DFT results

[transition-state theory on rev-vdW-DF2//r²SCAN+rVV10 (no better than guessing on published processes)] Si₀.₅Ge₀.₅(100)-(2×1) with one H on each dimer atom versus amorphous SiO₂ with 4.1 OH per nm², initial uptake of tricarbonyl(trimethylenemethane)ruthenium with no inhibitor, precursor at 10 Pa (remark: this method missed its lab check on sticking probabilities; first steps on ideal surfaces, not a film's selectivity; one patch of a glass that a learned potential made; the reference surface relaxed to a lower form; the slab has a lower form; this approach missed its lab check on selectivity; uptake on H-terminated SiGe is rough): log10 of the H/SiGe-to-SiO₂ uptake rate ratio at 150 °C = -7.4